Computed values

Formula & Space group & Case & Functional & Remark & Result & observed \\
\hline
W2RuNi & I4/mmm & - & HSE & - & calculated band gap 0.0 eV & - \\
CdZnS$_2$ & P-4m2 & - & r²SCAN & - & calculated band gap 1.9 eV & - \\
Rb$_2$CaMgF$_6$ & Fm-3m & under 4.5 GPa & HSE & - & lowest optical phonon at the zone centre (negative if imaginary) 79.20 cm⁻¹ & - \\
CaWO$_4$ (calcium tungstate) & P2/c & (100) biaxial strain, ε = +1.6% & r²SCAN & - & lowest optical phonon at the zone centre (negative if imaginary) 70.62 cm⁻¹; mean electronic relative permittivity 3.873; long-wavelength refractive index (mean over directions) 1.968 & unstrained CaWO4 (scheelite, I41/a): electronic permittivity = 3.65 (in the basal plane); unstrained CaWO4 (tetragonal, I41/a): refractive index = 1.92 (anisotropic) \\
LaCoIrGe$_2$ & I-4m2 & - & HSE & without LO-TO splitting & highest zone-center phonon 272 cm-1 & - \\
TiCu$_3$Al$_2$ & P4/mmm & - & GGA-PBEsol & - & lowest optical phonon at the zone centre (negative if imaginary) 117.7 cm⁻¹ & - \\
HfZr$_3$Pd$_2$ & P4mm & - & GGA-PBEsol & - & resistivity at 300 K 21 μΩ cm & - \\
LaSr4 & R-3m & - & r2SCAN+SOC & - & density of states within about 0.2 eV of the Fermi level 1.223 states/eV per atom & - \\
CuAgZnSiSe4 & I-4 & - & HSE & - & volume 23 Å³/atom & - \\
TiPd$_5$Si$_4$ & P4/mmm & - & r2SCAN+D3(BJ)-ATM & - & volume 14 Å³/atom & - \\
MgPb$_3$SnS$_5$ & R3m & uniaxial [0001] strain of -2.4% & PET-OMAD-S (machine-learned potential) & - & energy relative to the unstrained cell 2.177 meV/atom; uniaxial stress, positive in tension -1.139 GPa & - \\
WMoCrC$_3$ & P-6 & - & vdW-DF3-opt2 & - & volume 10 Å³/atom & - \\